r2SCAN run on bilayer strontium ruthenate in #36 (remark: the magnetic order is undecided) finished: magnetic moment = 0.33 μB/atom